| Crystal | Symmetry | System | Method | Remark | Result |
|---|---|---|---|---|---|
| F_O defect in a-In-Ga-Zn-O with a cation ratio of In:Ga:Zn = 5:1:3 | - | O site originally coordinated by Zn (2.10 Å) and three In (2.10, 2.12 and 2.33 Å) | DFT-HSE06 | a learned potential made the glass; not checked against measurements; one site in one model | Fermi level, counted upwards from the conduction band minimum, at which the ion takes two electrons and parts into a neutral O vacancy and a distant ion (charge +1) 0.75 eV |
| C2/m β-Ga2O3 with 8.33% Ta-for-Ga substitution (3.2×10²¹ dopants per cm³) | - | periodic supercell, dopant charge state q = 0, site next to 6 O, undoped r2SCAN cell parameters, site point group m, SOC not included | TASK on r2SCAN geometries | not checked against measurements; one dopant per cell can't show mixed charge states; dopant states pin the Fermi level, so the carrier count is an estimate | number of free electrons donated by each dopant atom 0.40 |
| F on O's site in amorphous In-Ga-Zn oxide (In:Ga:Zn = 2:1:1) | - | at an O site originally bonded to Zn at 1.94 Å, In at 2.12 Å, In at 2.14 Å, In at 2.19 Å | DFT-r2SCAN | a learned potential made the glass; not checked against measurements; one site in one model | Fermi level, counted upwards from the conduction band minimum, at which the ion takes two electrons and parts into a neutral O vacancy and a distant ion (charge +1) 0.86 eV |
| Mg diffusion along the Ir(111)/Ti-terminated TiN(111) coincidence interface | - | 16:13 coincidence cell, rotation angle 13.9°, TiN strained by 0.8% and 0.8% | DFT-PBEsol | the same calculation in r2SCAN missed its lab check; an idealized interface; metastable, as the host can rebuild around the defect | E_m of the Mg–vacancy complex on Ir sites, ∥ [-101] 2.73 eV; E_m of the Mg–vacancy complex on Ir sites, ∥ [1-21] 2.73 eV |
| ZrSiO4 | I41/amd | Li on Si's site | r2SCAN with HSE06 band edges + a polaron self-interaction correction | the host's gap may be too narrow; the carriers probably lie mostly on the host's atoms | (−2/0) transition level above the valence band 2.09 eV; (−2/0) transition level below the conduction band 4.36 eV |
| monoclinic HfO2 | #14 | complex of H at an interstitial site and In at the Hf position, charge +1, spin 1/2, about C1 symmetry, nucleus: Hf with 7 O at 2.05 to 2.27 Å, 2.11 Å from the atom with the most spin | r2SCAN on HSE06 geometries | - | integrated spin magnetization in the atom's Voronoi volume -0.008 electrons |
| A-La2O3 | - | complex of a native O interstitial and Si at the La position, charge 0, spin 1/2, about C1 symmetry, nucleus: Si with 4 O at 1.65 to 1.66 Å, part of the defect, 3.07 Å from the atom with the most spin | DFT-HSE06 | this charge is never the stable one | integrated spin magnetization in the atom's Voronoi volume -0.001 electrons; s contribution to the site's PAW-sphere spin magnetisation -0.002 electrons; spin-up minus spin-down p occupation in the atom's PAW sphere -0.003 electrons; d-orbital spin population in the atom's PAW sphere 0.002 electrons |
| O interstitial in 1:4:1 (In:Ga:Zn) amorphous In-Ga-Zn oxide | - | site adopting a peroxide structure at charge 0, where one O sits 1.90 Å from Ga and 2.00 Å from Zn, and the other 2.00 and 2.18 Å from two Ga, electron chemical potential at the CBM, energies relative to ½O2 | HSE06 (relaxed in HSE06) | a learned potential made the glass; not checked against measurements, and a related check on crystals missed; one site in one model; a lower form exists | E_f (q = -2) -2.19 eV |
| an extra Zr atom in amorphous Pd80Si20 | - | relaxed from the largest voids, mean over sites | DFT-r2SCAN | not checked against measurements; a learned potential made the glass; other atoms move most in some hops | insertion energy at the transition state of the easiest hop, with respect to bulk Zr -0.56 eV |
| zinc-blende GaAs | #216 | Co at the Ga position, charge -1, spin 3/2, about Td symmetry, nucleus: Ga with 4 As at 2.45 to 2.46 Å, 6.94 Å from the atom with the most spin, mean of 12 alike | PBEsol on HSE06 geometries | - | integrated spin magnetization in the atom's Voronoi volume 0.000 electrons |
| indium gallium oxide (amorphous, 2 In per 1 Ga) | - | O atom (bonded to 2 In and 1 Ga at 1.84 to 2.06 Å), pristine structure from quench run 6 | HSE06 on r2SCAN geometries | such values missed their lab check; a learned potential made the glass | ¹⁷O quadrupolar coupling constant C_Q 5.18 MHz |
| gas-phase reaction Ru(CO)5 → Ru(CO)4 + CO | - | - | ωB97M-V//PBE0-D3(BJ) | this method missed its lab check | reaction Gibbs free energy at 700 K and 1 bar 9 kJ/mol |
| protonolysis reaction GeCl4(g) + HBr(g) → GeBrCl3(g) + HCl(g) | - | - | r2SCAN-D4//ωB97X-D3(BJ) | - | ΔH of reaction at 298 K -6.0 kJ/mol |
| reaction Ta(CH3)3Cl2* → Ta(CH2)(CH3)2Cl2* + H* on Al-terminated Al3Ta(110) precovered with 3.6 CH3CH(CH2)CH3 per nm² | - | A = 1.4 nm² | RPBE//rev-vdW-DF2 | the layer rearranges into a higher form than its reference, and a lower one may exist | transition-state level on the energy profile, with the gas-phase reactant as zero 3.82 eV |
| dissociation of adsorbed SiF2 into adsorbed SiF and F on the Co/Si-terminated CoSi2(110) surface | - | - | r2SCAN+rVV10//rev-vdW-DF2 | the same calculation in rev-vdW-DF2 missed its lab check | barrier height from the adsorbed reactant to the transition state 0.78 eV; transition-state level on the energy profile, with the gas-phase reactant as zero -1.67 eV |
| F-terminated amorphous Al2O3 (7.2 F nm⁻²) | - | O atom (bonded to H and O, and to Al of the surface) of intact adsorbed H2O2, adsorbate coverage of 0.90 per nm² | r2SCAN on r2SCAN+rVV10 geometries | one small patch, and a learned potential made the glass; the surface is metastable, as it has a lower form; a bond of the surface opens | Q_Bader of O (ground state) -0.77 e |
| an extra Rh atom in amorphous sp²-bonded BN | - | mean over cells' lowest sites | DFT-r2SCAN | not checked against measurements; the glass is a bond-switching model; the guest binds to a flaw of the glass in some cells | (0/+1) donor level above the valence band 0.71 eV; (−1/0) acceptor level above the valence band 1.47 eV |
| In-Ga-Zn oxide (amorphous, 1:2:1 metal atomic ratio) | - | O atom (bonded to 2 Ga and 2 Zn; 2.97 Å from the defect) at interstitial H (charge -1; as H on metal; nearest metals Ga at 1.6 Å, Zn at 2.2 Å, Zn at 2.6 Å, Ga at 3.1 Å and Ga at 3.2 Å) | DFT-r2SCAN | not checked against measurements; a learned potential made the glass; usually not the lowest form at this charge; includes a lasting rearrangement of the glass; without the cell's charged background, about 0.2 eV higher per unit of positive charge; with the core hole its sign may differ | O 1s BE shift (initial state only) vs. mean O BE of the defect-free film -0.34 eV; ΔE_B(O 1s, initial state) with respect to the same site in the defect-free cell -0.67 eV |
| the reaction Ni(CO)4* → Ni(CO)3* + CO* on Al/Ni-terminated NiAl(110) precovered with 6.4 CO per nm² | - | 0.94 nm² cell | r2SCAN+rVV10//rev-vdW-DF2 | the same calculation in rev-vdW-DF2 missed its lab check on clean surfaces' barriers; the clean surface was searched harder than the layer; it binds differently on the clean surface; the clean surface's value is doubtful | transition-state destabilization relative to the clean surface, both energies referenced to the gas (positive = less stable) 1.89 eV |
| N interstitial near the amorphous HfO2/amorphous In3GaZn2O8 interface | - | 0.6 Å into the amorphous In3GaZn2O8 from interface 2, bonded to 2 O at charge +3, bonded to 2 Hf + 1 In + 1 O at charge -1 | DFT-r2SCAN | one site in one model; one charge is only metastable; the glass itself may hold the carrier; includes a wider rearrangement of the stack; the same calculation in HSE06 missed its lab check | E_t − E_v (0/-1), a-In3GaZn2O8 1.67 eV |
| indium gallium oxide (amorphous, 3 In per 1 Ga) | - | O atom (bonded to 3 In; 2.55 Å from the defect) at an O vacancy holding two H (charge +2; as one H on metal and a hydroxyl; the missing O was bonded to 3 In and 1 Ga; nearest metals In at 2.1 Å, Ga at 2.2 Å, In at 2.2 Å, In at 2.5 Å and In at 3.4 Å) | HSE06 on r2SCAN geometries | such values missed their lab check; a learned potential made the glass | ¹⁷O quadrupolar coupling constant C_Q 6.12 MHz |
| gas-phase ion-pair formation e⁻ + YEt2(OH) → YEt2⁺ + OH⁻ + e⁻ | - | - | ωB97M-V//ωB97X-D3(BJ) | not checked against measurements | E_th (thermochemical, 0 K) 8.97 eV |
| Cu at the coincidence interface between Mo(110) and bilayer graphene | - | solute replacing Mo at its most compressed site, area per solute 1.12 nm², 16:22 surface unit-cell matching, misorientation 6.2°, graphene ε = -0.1% / -2.6% | r2SCAN+rVV10 | not checked against measurements; an idealized interface, with no sites tried inside the graphene | energy change on moving the solute from a substitutional site in bulk Mo to the segregation site -0.60 eV |
| hydroxylated (-111) surface of monoclinic ZrO2 with 4.5 bridging OH groups per nm² | - | S atom (bonded to H and C, and to Zr of the surface; donating an H bond to O) of intact adsorbed MeSH, adsorbate coverage of 0.75 per nm² | r2SCAN ΔSCF on r2SCAN+rVV10 geometries | its lab check passed, but had no case like this; at best metastable, as a reacted form is lower | S 2p3/2 core ionization energy (relative to the vacuum level of the surface with no adsorbate, calibrated using one experimental peak) 168.53 eV |
| otherwise clean Si(001) 2×1 | - | reaction Br* + H* → HBr(g) (recombinative desorption) at facing atoms of two dimer rows (Si-Br and Ge-H), simulation cell of area 2.36 nm² | HSE06-D3(BJ)//r2SCAN+rVV10 | not checked against measurements; a state with two lone dangling bonds may have a lower, spin-polarized form | energy of the separated products relative to the initial state 2.33 eV |
| 2H-AlN | - | complex of Ge at the Al position and Ge at the Al position, charge -1, spin 1/2, about Cs symmetry, nucleus: N with 3 Al at 1.87 to 1.91 Å and 1 Ge at 2.01 Å, 2.01 Å from the atom with the most spin, mean of 2 alike | DFT-HSE06 | this charge is never the stable one | nitrogen-14 hyperfine interaction tensor eigenvalue closest to zero 58.6 MHz; principal component of A(¹⁴N) with the second-largest magnitude 58.8 MHz; largest-magnitude principal value of the ¹⁴N hyperfine tensor 72.6 MHz; core polarisation term of the ¹⁴N isotropic HFCC -3.57 MHz |
| Si–N bond cleavage in the silicon nitride cluster model Si(NHSiH3)3-NH2 by two HF molecules in aqueous solution | - | 3 extra explicit H2O, [preassociated etchant] = 1 M, associative mechanism | ωB97M-V/C-PCM//B3LYP-D4 | this method missed its lab check | free energy of the adduct intermediate relative to the isolated reactants at 25 °C -36.8 kJ/mol |
| Ga occupying Al lattice sites at the Σ7 (321)[-111] symmetric tilt grain boundary in fcc Al | - | 52-site bicrystal (narrowest width 4.9 Å, GBs 14 Å apart) with one Ga per 0.30 nm² of GB, stretched normal to the GB plane at 0 K with the lateral cell vectors frozen | RPBE | not checked against measurements; a rearranged structure's, as its atoms slid first; usually a few % past an instability | highest normal stress reached in ideal tensile deformation 7.3 GPa |
| freestanding (001)-oriented Hf0.5Zr0.5O2 thin film 6 cation layers thick, cut from the ferroelectric orthorhombic Pca2_1 phase | - | 1×2 slab, polar along c, layer-by-layer Hf/Zr ordering, each 53 Å² cell carrying 1 added F⁻ on its positive face and 1 F in place of O on its negative face | r2SCAN+rVV10 | not checked against measurements | E_vac(P+ face) − E_vac(P− face) 0.39 eV |
| bare tetragonal SrTiO3(001), SrO-ended, after 2.5 O per nm² were each replaced by 2 F | - | removal of one surface atom as TiF4(g), cell area 1.21 nm² | rev-vdW-DF2//r2SCAN+rVV10 | not checked against measurements; an upper bound | E_removal (easiest site found, any ligands from the surface) 8.11 eV |
| gas-phase channel e⁻ + ScCl3·C5H5N → ScCl2·C5H5N + Cl⁺ + 2 e⁻ | - | py: pyridine | ωB97M-V//ωB97X-D3(BJ) | not checked against measurements | E_th (thermochemical, 0 K) 18.18 eV |
| monocation [Co(CH2N5)(CH3N5)(OH)(H2O)3]⁺ in water solution | - | octahedral, singlet, ligand bound by 2 ring N, protonated at ring N; ligand, in any protonation state: 5-aminotetrazolate | B3LYP-D4/C-PCM with 12 explicit outer waters | - | average Co–N(ring) bond length 1.907 Å; average Co–OH bond length 1.868 Å; d_avg(Co–OH₂) 1.959 Å; n_HB donated to outer-shell waters 5; number of hydrogen bonds accepted from outer-sphere water molecules 5 |